First-principles data

With PET-MAD-S 1.6+D3(BJ) (machine-learned potential), we obtain for rhombohedral BaBrNSr (R-3m) a bulk modulus B0 of 45 GPa. With PBEsol+DMFT, we obtain for rhombohedral CaF6Mn (R-3m) (with the lattice vectors of SrMnF6) a maximum long-time d-shell magnetic moment in the paramagnetic phase of 2.949 μ_B and a largest instantaneous d-electron local moment of 3.101 μ_B. Calculations on hexagonal CNbZr (P-62m) with HSE06 hybrid DFT yield a calculated band-gap energy of 0.0 eV. Calculations on tetragonal AlS2Tl (I4/mcm) with r2SCAN meta-GGA (remark: without LO-TO splitting) yield a maximum zone-center phonon frequency (no LO-TO splitting) of 500 1/cm. With PET-OMAD-S (machine-learned potential), we obtain for tetragonal ordered Mg0.5Zn0.5O (P-4m2) a mean atomic volume of 12 Å^3/atom. With r2SCAN meta-GGA, we obtain for orthorhombic CSiSn (Imm2) a near-Fermi-level density of states (DOS, window half-width ≈ 0.2 eV) of 0.187 states/eV per atom. Calculations on zinc-blende BeS with DFT (PBEsol) yield a total energy per atom referenced to the wurtzite (B4) structure of -5.78 meV/atom. Calculations on cubic Ga3Sn (Pm-3m) with PET-OMat-S (machine-learned potential) yield a formation energy per atom of 0.0 eV per atom. Calculations on orthorhombic CsCuSe (Cmcm) (-1.2% axial strain in the [100] direction) with DFT (PBEsol) yield a softest optical mode frequency at q = 0 (negative if unstable) of 22.61 1/cm, an ε∞ (isotropic average) of 4.595 and a static refractive index n(0) averaged over directions of 2.144. With HSE12s, we obtain for BaRh2Sn (R-3m) (+1.5% uniaxial strain along [0001]) a mean atomic volume of 24 Å^3/atom. With DFT (PBEsol), we obtain for triclinic Br5IInLaNa2 (P1) a Debye temperature from elastic constants of 108.3 K. With r2SCAN meta-GGA, we obtain for rhombohedral BaRu2Sn (R-3m) a calculated band-gap energy of 0.0 eV. With DFT (PBEsol), we obtain for tetragonal S5SnSr4 (I4/mmm) an effective mass of electrons of 0.16 m₀. Calculations on monoclinic In3S6Sc2Y (C2/m) with r2SCAN meta-GGA yield a calculated band-gap energy of 0.8 eV. With DFT (PBEsol), we obtain for cubic AlV3 (Pm-3n) (uniaxial strain ∥ [110]: +1.5%, transverse dimensions constant) a near-Fermi-level density of states (DOS, window half-width ≈ 0.2 eV) of 1.812 states/eV per atom, a highest spin magnetic moment among all atomic sites of 0.000 μ_B, an E_strained − E_unstrained of 0.341 meV/atom and a tension-positive uniaxial stress of 1.355 GPa. Calculations on TiCuPtAl (F-43m) with HSE06 hybrid DFT yield a mean atomic volume of 14 Å^3/atom. Calculations on cubic Au3CuIn8 (Pm-3m) with PET-OMAD-S (machine-learned potential) yield a bulk modulus B0 of 68 GPa. With r2SCAN meta-GGA, we obtain for trigonal Bi2CsIn5 (P3m1) a D_calc of 6.339 g cm⁻³, a mean distance to the closest neighbouring atom of 3.136 angstrom, an a-axis length of 5.590 angstrom, a lattice parameter c of 10.89 angstrom and an average first-shell bond length around the In site of 3.417 angstrom. Calculations on orthorhombic Hg2S2Te3Zn3 (Imm2) with r2SCAN meta-GGA (remark: without LO-TO splitting) yield a maximum zone-center phonon frequency (no LO-TO splitting) of 270 1/cm. Calculations on ScV2N2 (Immm) with MACE-MPA-0 (machine-learned potential) yield a mean atomic volume of 12 Å^3/atom. With DFT (PBEsol), we obtain for Zn6S3Se2Te (P3m1) a mean atomic volume of 22 Å^3/atom. With HISS, we obtain for cubic IrMgNiSc (F-43m) a near-Fermi-level density of states (DOS, window half-width ≈ 0.2 eV) of 0.258 states/eV per atom, a mean magnitude of the group velocity on the Fermi surface of 5.689 10⁵ m/s, a polycrystalline shear modulus in the Voigt-Reuss-Hill approximation of 48.83 GPa, a modulus of elasticity (Hill average) of 131.3 GPa, an elastic constant C11 of 171.2 GPa and an elastic constant C12 of 125.5 GPa. Calculations on monoclinic GaO4Rb2Sc (P2/m) with MACE-MPA-0 (machine-learned potential) yield a bulk modulus B0 of 94 GPa. Calculations on trigonal Ni2P2Sc (P-3m1) with DFT (PBEsol) yield a mean atomic volume of 14 Å^3/atom. With GW (G0W0 from HSE06), we obtain for monoclinic Ge2O5Zn3 (Cm) a calculated band-gap energy of 3.9 eV. With DFT (PBEsol), we obtain for Tl2ThSnS4 (P2/m) a formation energy per atom of -1.0 eV per atom. With HSE06 hybrid DFT, we obtain for rhombohedral Mo3V2 (R-3m) a softest optical mode frequency at q = 0 (negative if unstable) of 212.2 1/cm. With HSE06 hybrid DFT, we obtain for monoclinic Br4LiNaSr (Cm) (pressure: 4 GPa) a maximum distance from Na to its first-shell neighbors of 2.802 angstrom and a ΔV/V of -19.04 %. With PBEsol+D3(BJ), we obtain for tetragonal ordered Mg0.2Hg0.8O (I-4) (remark: doubtful: it includes the strain energy of another functional's geometry) a formation energy per atom of -0.7 eV per atom. With DFT (PBEsol), we obtain for tetragonal CdGeLi2Se4 (I-42m) an effective mass of electrons of 0.37 m₀. Calculations on BaCa8As5P (P1) with DFT (PBEsol) yield an ε∞ (isotropic average) of 7.796 and a static refractive index n(0) averaged over directions of 2.792. Calculations on Mg4Rh4PbSi3 (I4mm) with DFT-LDA yield a near-Fermi-level density of states (DOS, window half-width ≈ 0.4 eV) of 0.438 states/eV per atom.